Simulation summary

| Compound | Space group | Case | Method | Remark | Result |
|---|---|---|---|---|---|
| TiBe₁₂ | I4/mmm, No. 139 | ε_biax = +1.5% in the (100) plane | PBE | - | density of states within about 0.4 eV of the Fermi level 0.226 states/eV per atom; mean in-plane stress, positive in tension 4.918 GPa |
| AuO₂ | Fd3̄m, No. 227 | - | LDA | doubtful | density of states within about 0.4 eV of the Fermi level 0.973 states/eV per atom |
| MnSe | F4̄3m, No. 216 | ferromagnetically ordered | PBE | - | density of states within about 0.4 eV of the Fermi level 0.642 states/eV per atom; spin polarisation near the Fermi level -23.87 %; largest spin moment on one atom 3.912 μB |
| CdMg₁₄Sb | P6̄m2, No. 187 | - | r²SCAN | - | density of states within about 0.4 eV of the Fermi level 0.364 states/eV per atom |
| W₃NbS₈ | Imm2, No. 44 | -3% biaxial strain in (010), no Poisson relaxation | rev-vdW-DF2 | - | density of states within about 0.4 eV of the Fermi level 0.299 states/eV per atom; energy relative to the unstrained cell 31.30 meV/atom; mean in-plane stress, positive in tension -9.504 GPa |
| Al₃Ni₃Zr₂Y | Imm2, No. 44 | ε_biax = +1.2% in the (001) plane | PBE | - | density of states within about 0.4 eV of the Fermi level 0.615 states/eV per atom; mean in-plane stress, positive in tension 2.289 GPa |
| Fe3Pt2 | P4/mmm | spins ferromagnetic | LDA | - | density of states within about 0.4 eV of the Fermi level 0.906 states/eV per atom; spin polarisation near the Fermi level -29.23 %; largest spin moment on one atom 2.925 μB |
| Ni7Si4 | P-6m2 | +0.5% biaxial strain in the (0001) plane | WC | - | density of states within about 0.4 eV of the Fermi level 0.485 states/eV per atom |
| TaV2Si3C6 | P3m1 | - | PBE | - | density of states within about 0.4 eV of the Fermi level 0.328 states/eV per atom |
| LiNbS2 | P-6m2 | -0.5% biaxial strain in the (0001) plane | PBE | - | density of states within about 0.4 eV of the Fermi level 0.328 states/eV per atom; energy relative to the unstrained cell 0.460 meV/atom; mean in-plane stress, positive in tension -0.897 GPa |
| In₄Sb₂STe₈ | C2/m, No. 12 | - | LDA | doubtful | density of states within about 0.4 eV of the Fermi level 0.187 states/eV per atom |
| CuMg₂ | Fddd, No. 70 | -1% [010] uniaxial strain | PBEsol | - | density of states within about 0.4 eV of the Fermi level 0.329 states/eV per atom; energy relative to the unstrained cell 0.509 meV/atom; uniaxial stress, positive in tension -0.872 GPa |